Calculated properties

an extra Ti atom in amorphous Ti42C17N41, relaxed from the largest voids, mean over sites; r²SCAN (remark: this method missed its lab check; a learned potential made the glass; single hops understate the barrier to diffusion); barrier of the easiest single hop 1.40 eV; solution energy at the easiest hop's saddle (against bulk Ti) -0.63 eV
CCO on Ni(111); optB88-vdW//rev-vdW-DF2 (remark: the same calculation in rev-vdW-DF2 missed its lab check); formation energy (against CH4(g), H2O(g) and H2(g)) 2.93 eV
m-Hf0.5Zr0.5O2 (space group P21/c) with substitutional Nb at 6.25% of cation sites and N at 3.12% of anion sites, cell and ions relaxed to zero stress, single Hf15Zr15Nb2O62N2 SQS cell; r²SCAN+rVV10 (remark: not checked against measurements); mean optical permittivity 4.93
Hg3Zr (Pm-3m), r²SCAN geometry; LAK (remark: the lattice has imaginary phonons at 295 K in one or more functionals); mean Fermi velocity 5.36 ×10⁵ m/s
the gas-phase dissociative ionization e⁻ + BF(NH3) → B(NH3)⁺ + F + 2 e⁻; ωB97M-V//ωB97X-D3(BJ) (remark: not checked against measurements); thermochemical threshold energy at 0 K 13.16 eV
low-density amorphous InGaZnO4 (5.53 g/cm³), In atom (with a share of the trapped electrons; neighbours O at 2.07 and 2.21 Å; nearest metal Ga at 2.78 Å; 3.59 Å from the defect) at interstitial H (charge -1; as a hydroxyl; nearest metals In at 2.6 Å, Ga at 2.6 Å, Ga at 3.1 Å, In at 3.3 Å and Ga at 3.4 Å); LAK ΔSCF on r²SCAN geometries (remark: not checked against measurements; a learned potential made the glass; metals trap two of the electrons, and in HSE06 such forms are almost never as stable as charge +1; without the cell's charged background, about 0.2 eV higher per unit of positive charge); core-level In 3d binding-energy shift (relative to its element's mean in the defect-free film) 0.03 eV
the aqueous equilibrium [Si(OH)4] + HF ⇌ [SiF(OH)3] + H2O; PBE0-D3(BJ)/SMD//B3LYP-D4 with no outer waters (remark: not checked against measurements, and ωB97M-V/SMD's mean absolute error on binding constants is 8.1 log units); log10 of the equilibrium constant at 25 °C 6.3
ferroelectric NbLiO3 (R3c), Zn_i center; r²SCAN with HSE06 band edges (remark: a lower state may be missing; the guest may have taken a host atom's site; a further charge may be stable); highest stable charge 2 e
the gas-phase dissociation Sb(CF3)2 → Sb(CF3) + CF3; ωB97M-V//ωB97X-D3(BJ) (remark: not checked against measurements); bond dissociation energy at 0 K 2.24 eV
baddeleyite-type HfO2, N_O-F_i pair, charge -1, spin 1/2, on the O site with 3 Hf at a mean 2.08 Å, about C1 symmetry, nucleus: N with 3 Hf at 2.10 to 2.15 Å and 1 F at 2.15 Å, part of the defect and with the most spin; HSE06 (remark: this charge is never the stable one); isotropic ¹⁴N hyperfine coupling a 26.5 MHz; axial ¹⁴N hyperfine coupling b (A∥ = a + 2b) 37.6 MHz; quadrupole coupling eQVzz/h of ¹⁴N 5.40 MHz; field-gradient asymmetry η 0.07; net spin on the atom (in its Voronoi cell) 0.797 electrons; net s spin on the atom (in its PAW sphere) 0.020 electrons
amorphous SiO2 with a methylated surface, used as a model of SiOCH, having 2.8 Si-CH3 and 1.4 OH per square nanometer, reaction O-H* + MoO2Br2 → O-MoOBr2(OH)*, lateral cell area: 1.45 nm²; optB88-vdW//r²SCAN+rVV10 (remark: not checked against measurements; one patch of a glass that a learned potential made; the slab may have a lower form); reaction energy (from the separated reactants to the adsorbed products) -0.55 eV
scission of the Si-N bond of Si(NH2)2F-NHSiH3 (a Si3N4 model cluster) by OH⁻ in aqueous solution, with 2 extra explicit water molecules and 1 M etchant, via an associative route; PBE0-D3(BJ)/SMD//B3LYP-D4 (remark: this method missed its lab check; ωB97M-V's Si-N barriers are far below those from measured etch rates); Gibbs energy barrier at 25 °C (largest rise from the reactants or any minimum reached first) 53.8 kJ/mol; log10 of the Eyring rate per bond in s⁻¹ (25 °C, 1 mol/L of etchant) 3.4
zinc-blende SiGe (F-43m), C_Si-V_Si pair, an ordered alloy, charge +1, spin 1/2, about Cs symmetry, nucleus: Ge with 1 C at 2.07 Å and 2 Si at 2.47 Å, with the most spin; PBEsol on HSE06 geometries (remark: sensitive to the k-mesh; the isotropic part lacks core polarization); isotropic ⁷³Ge hyperfine coupling a -100 MHz; axial ⁷³Ge hyperfine coupling b (A∥ = a + 2b) -10.8 MHz
amorphous In-Ga-Zn oxide (In:Ga:Zn = 2:1:1), Ga atom (with a share of the trapped electrons; neighbours O at 1.89, 1.93, 2.01 and 2.31 Å; nearest metal Zn at 2.73 Å; 1.78 Å from the defect) at an O vacancy (charge 0; the missing O was bonded to 1 In, 1 Ga and 2 Zn; nearest metals In at 1.5 Å, Ga at 1.8 Å, Zn at 1.8 Å, Zn at 2.8 Å and Ga at 3.7 Å); HSE06 ΔSCF on r²SCAN geometries (remark: not checked against measurements; a learned potential made the glass); core-level Ga 2p binding-energy shift (relative to its element's mean in the defect-free film) -0.07 eV
Si (Fd-3m), uniaxial strain ⊥ (100), zero transverse strain; r²SCAN (remark: on a k-mesh that may miss the band edges); computed band gap (at 15% tensile strain) 0.22 eV; computed band gap (at 18% tensile strain) 0.11 eV; computed band gap (at 21% tensile strain) 0.00 eV; computed band gap (at 24% tensile strain) 0.00 eV; computed band gap (at 27% tensile strain) 0.00 eV; computed band gap (at 30% tensile strain) 0.00 eV
surface reaction TiI4* + AlH2* → AlH2I* + TiI3* on the Al-terminated γ-TiAl(110) surface; harmonic transition-state theory on r²SCAN+rVV10//rev-vdW-DF2 (remark: the same calculation in rev-vdW-DF2 missed its lab check on barriers; a bond is so stretched that an adsorbate may be little more than its pieces; the energy of spin polarization is rev-vdW-DF2's; the path may rise further; only an estimate, as no saddle converged; the slab's lower magnetic state isn't used); log10 of the backward rate constant in s⁻¹ (300 °C, per site at unit coverages) -4.4
amorphous In-Ga oxide (In:Ga = 1:2), O atom (bonded to 2 In and 2 Ga at 1.92 to 2.23 Å), defect-free, quenched sample 2; r²SCAN (remark: such values missed their lab check; a learned potential made the glass); quadrupole coupling C_Q of ¹⁷O 1.47 MHz; field-gradient asymmetry η 0.58
hydroxylated α-Al2O3(0001), with 15.3 bridging OH per nm², reaction O-H* + (O)2Hf(NEtMe)2* → (O)3Hf(NEtMe)* + HNEtMe (later ligand exchange; following O-H* + Hf(NEtMe)4 → O-Hf(NEtMe)3* + HNEtMe and then O-H* + O-Hf(NEtMe)3* → (O)2Hf(NEtMe)2* + HNEtMe; the grafted Hf is bonded to two O and one OH of the surface), 1.37 nm² cell; r²SCAN+rVV10; Bader charge of the reacting O atom at the transition state -1.51 e; Bader charge of the reacting H atom at the transition state 0.57 e; Bader charge of the reacting Hf atom at the transition state 2.59 e; Bader charge of the reacting N atom at the transition state -1.25 e
gaseous Hf(MeCp)Me, name: methyl(methylcyclopentadienyl)hafnium; binary-encounter-Bethe (BEB) theory on Hartree-Fock orbitals with an ωB97M-V threshold (remark: not checked against measurements; Hartree-Fock's electronic state may differ from DFT's; spin-contaminated); total electron-impact ionization cross section at 8 eV 0.822 Å²; total electron-impact ionization cross section at 10 eV 2.02 Å²; total electron-impact ionization cross section at 12 eV 3.70 Å²; total electron-impact ionization cross section at 15 eV 6.07 Å²; total electron-impact ionization cross section at 20 eV 10.7 Å²; total electron-impact ionization cross section at 30 eV 17.0 Å²
HfZrO4 (Pc), Mg on Hf's site, net spin 0 μB at charge 0 and 1 μB at charge -1; DD-r²SCAN (remark: the same atoms are lower as another defect; one charge is never the lowest (negative U); one vibration describes it poorly; the host also self-traps holes; from an extrapolated curve; such barriers missed their lab check, and real ones can be far lower); Marcus capture barrier (hole capture at charge -1) 0.24 eV
Hacac adsorbed on Al-terminated θ-CuAl2(001), Hacac: acetylacetone (enol); RPBE//rev-vdW-DF2 (remark: the same calculation in rev-vdW-DF2 missed its lab check); adsorption energy (negative if bound) -0.76 eV; formation energy (against CH4(g), H2O(g) and H2(g)) 5.35 eV
the gas-phase reaction Al(CH3)3 + SiF(OSiH3)3 → Al(CH3)2F + Si(CH3)(OSiH3)3, second reactant: a molecular model of a fluoride; surface modeled: silica; ωB97X-D3(BJ); Al-F distance (new bond in the first product) 1.67 Å; Al-F Mayer bond order (new bond in the first product) 1.06; Hirshfeld charge on the Al in the first product 0.65 e; Si-C distance (new bond in the second product) 1.84 Å; Si-C Mayer bond order (new bond in the second product) 1.22; Hirshfeld charge on the Si at the reaction site in the second product 0.57 e
clean RuAl(110) slab, surface Ru atom (bonded to 6 Al and 4 Ru, and to C and Ga of the adsorbate; 0.2 Å above the adsorbate-free surface's top heavy atom) beside reacted GaMe3 (split into CH3Ga (on Ru), CH3 (on Ru) and CH3 (on Al and Ru)), at a coverage of 1.00/nm²; RPBE ΔSCF on r²SCAN+rVV10 geometries (remark: its lab check passed, but had no case like this; its calibration, in a metal, may not carry over; other products may be lower); core-level Ru 3d5/2 binding energy (from the Fermi level, calibrated to one measured line) 279.01 eV
one N2 molecule on free-standing nanoporous graphene (one C6 ring removed, 6 edge atoms each passivated by one H); transition-state theory on r²SCAN+rVV10 (remark: not checked against measurements; rough, by a factor of ten or more; no tunnelling); log10 of the rate of crossing the barrier through the sheet in s⁻¹ (per opening, from the gas at 1 bar, 25 °C) -26.7; log10 of the prefactor for crossing the barrier through the sheet in s⁻¹ (per opening, from the gas at 1 bar, 25 °C) 4.2; log10 of the rate of crossing the barrier through the sheet in s⁻¹ (per opening, from the gas at 1 bar, 400 °C) -8.9; log10 of the prefactor for crossing the barrier through the sheet in s⁻¹ (per opening, from the gas at 1 bar, 400 °C) 4.8
hexagonal La2O3(0001) hydroxylated to 10.0 OH/nm², reaction OH* + EtSH → SEt* + H2O (surface group's replacement), 1.20 nm² slab cell; RPBE//r²SCAN+rVV10 (remark: not checked against measurements; a barrierless path may exist; a higher saddle may lie on the way; a lower path may exist; the product isn't quite the equation's; the saddle covers only a later part of the step); activation barrier (from an intermediate) 0.04 eV; transition-state energy (relative to the separated reactants) 0.18 eV; reverse barrier (from an intermediate) 0.04 eV; overall barrier (largest rise from any state to a later one, desorption included) 0.23 eV
a-Si3N4 slab carrying 4.3 F and 4.3 NH per nm² of surface, etch step (*N)2SiF2 + HF(g) + HF(g) → (*N)SiF3 + *NH + HF(g) (HF breaking the Si-N back bond, with a second HF as the proton's relay; once the site has reacted with 1 HF), central Si with r(Si–F) = 1.58, 1.58 Å and r(Si–N) = 1.72, 1.74 Å before reaction, scissile bond 1.72 Å, A_cell = 1.16 nm²; r²SCAN+rVV10 (remark: one patch of a glass that a learned potential made; one site of one small amorphous model; the saddle covers only part of the step; the surface is metastable, as it has a lower form); change in the cell's outward dipole (at the transition state, from the surface before the step) -0.47 e Å; Hirshfeld charge of the reacting N atom (at the transition state) -0.26 e; Hirshfeld charge of the reacting Si atom (at the transition state) 0.57 e
clean (111) surface of copper, reaction Hf(NMe2)4 → Hf(NMe2)3* + NMe2* (Hf(NMe2)4 = tetrakis(dimethylamido)hafnium) at a full inhibitor layer of 1-octanethiol (bound by OctSH → C8H17S* + ½ H2; 6.1 per nm²), less one molecule per cell,, supercell area 1.48 nm², p_gas = 10 Pa; transition-state theory on optB88-vdW//r²SCAN+rVV10 (remark: not checked against measurements; a surface atom is drawn up, over an unknown barrier; from a constrained structure, not a true saddle; the final products' energy is unknown; the inhibitors move aside, over an unknown barrier; with estimated vibrations); log10 of the net rate per site in s⁻¹, ignoring competing reactions (150 °C) -79.9; log10 of the net rate per site in s⁻¹, ignoring competing reactions (250 °C) -65.7; log10 of the net rate per site in s⁻¹, ignoring competing reactions (350 °C) -56.0
the gas-phase reaction BF3(C2H4) → BF3 + C2H4; CCSD(T)//PBE0-D3(BJ) (remark: a ligand is only loosely held); bond dissociation enthalpy at 298 K 9.1 kJ/mol
aqueous half-reaction [MoOF3(OH)(H2O)] + e⁻ ⇌ [MoOF3(OH)(H2O)]⁻; PBE0-D3(BJ)/SMD//B3LYP-D4 with no outer waters and a literature proton hydration energy (remark: the same calculation in ωB97M-V/SMD missed its lab check; the method's mean absolute error on like measurements is 0.38 V); standard reduction potential vs SHE 0.58 V
formation of the AlCl2(CO)⁺/Cl⁻ ion pair in electron collisions with free AlCl3(CO) molecules; ωB97M-V//ωB97X-D3(BJ) (remark: not checked against measurements); thermochemical threshold energy at 0 K 8.51 eV
the reaction HCO* → CO* + H* on Co/Si-terminated CoSi(100); r²SCAN+rVV10//rev-vdW-DF2 (remark: the same calculation in rev-vdW-DF2 missed its lab check; the saddle is mainly another motion than the bond's breaking; the slab's lower magnetic state isn't used); activation barrier from the adsorbed reactant 0.61 eV
gas-phase proton-transfer reaction IrH(CO)4 + N2H4 → Ir(NH2NH)(CO)4 + H2; ωB97X-D3(BJ) (remark: a species has a lower, rearranged form); Ir-N distance (new bond in the first product) 2.08 Å; Ir-N Mayer bond order (new bond in the first product) 0.75; Hirshfeld charge on the Ir in the first product 0.07 e